compound; space group; system; method; remark; highest-frequency Γ mode without LO–TO splitting [cm⁻¹]
cubic FeNi7; Fm-3m; -; DFT (r2SCAN); without LO-TO splitting; 308
ZnMoN2; P63/mmc; +0.75% biaxial strain in the (10-10) plane; hybrid DFT (HSE06); without LO-TO splitting; 768